First-principles data

Task: estimate the r²SCAN result for Sr2P2TeO9 in P-1.
Answer: bulk modulus B 59 GPa

Q: What does r²SCAN give for the Mg-In-Ga compound Mg4In2Ga3 in C2/m?
A: The bulk modulus B is 50 GPa.

Task: estimate the r²SCAN result for the yttrium cobalt platinum germanide Y2CoPt3Ge4 in P-4m2.
Answer: bulk modulus B 139 GPa

Q: What does r²SCAN give for CaY4Al5 in P4/mmm?
A: The bulk modulus B is 59 GPa.

Q: What does r²SCAN give for Sc3ZrO in Cm?
A: The bulk modulus B is 90 GPa.

Q: What does r²SCAN give for the Ca-Mg-Ga compound Ca3MgGa3 in Cmcm?
A: The bulk modulus B is 41 GPa.

Q: What does r²SCAN give for Zr4Ru2N in Fd-3m?
A: The bulk modulus B is 186 GPa.

Task: estimate the r²SCAN result for the chromium palladium platinum phosphide CrPd4PtP in P4/mmm.
Answer: bulk modulus B 184 GPa

Task: estimate the r2SCAN+rVV10 result for the rubidium selenide Rb2Se5 in P2_12_12_1.
Answer: bulk modulus B 16 GPa

Q: What does r²SCAN give for the barium iridium zinc boride BaIr2Zn2B in P4/mmm?
A: The bulk modulus B is 105 GPa.

Task: estimate the r²SCAN result for the scandium zirconium phosphide ScZrP2 in R-3m.
Answer: bulk modulus B 121 GPa

Task: estimate the r²SCAN result for the Hf-Co-Ir-Al compound HfCoIrAl in F-43m.
Answer: bulk modulus B 198 GPa

Q: What does r2SCAN+rVV10 give for NaB(OH)4 in P21/c?
A: The bulk modulus B is 32 GPa.

Q: What does r²SCAN give for Sc4PS3 in Pm-3m?
A: The bulk modulus B is 107 GPa.

Q: What does r²SCAN give for Rb2Pd(NO2)2Cl2 in Cmce?
A: The bulk modulus B is 16 GPa.

Q: What does r²SCAN give for BaSc2(SeO3)4 in P-1?
A: The bulk modulus B is 43 GPa.